First-principles data

Within r2SCAN+rVV10, Hf₂TaSe₆ (C2/m) is found to have a colour CIELAB (L*) of 71, a colour CIELAB (a*) of -5, a colour CIELAB (b*) of 18 and a colour CIELAB (C*) of 18.

Within r²SCAN, Pb₂TeO₅ (C2/c) is found to have an electron density of states mass of 0.79 m_e, an effective density of conduction states at 300 K of 1.7e+19 per cm³, a distance to the next conduction band of 0.43 eV, a hole mass of 1.6 m_e, a hole density of states mass of 3.1 m_e and an effective density of valence states at 300 K of 1.4e+20 per cm³.

Hf₄In₂CP (P-3m1) was studied in r²SCAN, where its interband ε2 (0.5 eV) equals 26, its interband ε2 (0.75 eV) equals 29, its interband ε2 (1 eV) equals 26, its interband ε2 (1.25 eV) equals 26, its interband ε2 (1.5 eV) equals 28 and its interband ε2 (2 eV) equals 19.

Within r2SCAN+rVV10, Ba₂SbSe₃ (Immm) is found to have a volume of 33 Å³ per atom.